compound & space group & method & remark & energy of mixing from Ga2Te5 and Ga2S5 in the C2/m structure [meV/atom] \\
\hline
monoclinic Ga2S3Te2 & C2/m & revM06 & doubtful: it includes the strain energy of another functional's geometry & 6.200 \\